zinc blende magnesium telluride, substitutional iodine impurity at the tellurium site (I_{Te}) by r2SCAN+rVV10 with HSE06 band edges → transition level ε(1+/0) measured from the VBM 3.11 eV, transition level ε(1+/0) measured down from the CBM 0.22 eV, transition level ε(0/1-) measured from the VBM 3.33 eV, transition level ε(0/1-) measured down from the CBM 0.00 eV
enargite-type copper selenophosphate, native selenium interstitial (Se_{i}), in the growth that favours it most by r2SCAN with HSE06 band edges (remark: further charges may be stable) → formation energy for EF in the middle of the band gap 1.88 eV
orthorhombic barium titanium oxide(100) surface in Amm2, terminated by BaO over TiO2, from the bulk band edges by r2SCAN → E_vac − E_VBM 3.1 eV
monoclinic hafnium dioxide in P21/c, substitutional indium impurity at the hafnium site complexed with a substitutional lanthanum impurity at the hafnium site (In_{Hf}–La_{Hf}) by PBE0 (remark: the host may rearrange around In_Hf–La_Hf(0)) → pairing energy ((In_{Hf}–La_{Hf})× from In_{Hf}× + La_{Hf}×, > 0 is attractive) 1.25 eV
4H-carborundum in P63mc, substitutional phosphorus impurity at the silicon site complexed with an oxygen interstitial defect (P_{Si}–O_{i}) by r2SCAN → pairing energy ((P_{Si}–O_{i})• from P_{Si}• + O_{i}×, > 0 is attractive) 0.26 eV, pairing energy ((P_{Si}–O_{i})′ from P_{Si}• + O_{i}′′, > 0 is attractive) 0.67 eV
wurtzite GaN in P63mc, C on N's site next to Sc on Ga's site by r2SCAN → pairing energy ((C_{N}–Sc_{Ga})× from C_{N}× + Sc_{Ga}×, > 0 is attractive) 0.08 eV, pairing energy ((C_{N}–Sc_{Ga})′ from C_{N}′ + Sc_{Ga}×, > 0 is attractive) -0.46 eV
rhombohedral Ca2Pd3In(10-11) surface in R-3m, terminated by a half layer of Pd over Ca by r2SCAN → surface formation energy 1.0 J m⁻²
tetragonal ScZr4N5 in I4/m by r2SCAN → formation enthalpy -2.0 eV atom⁻¹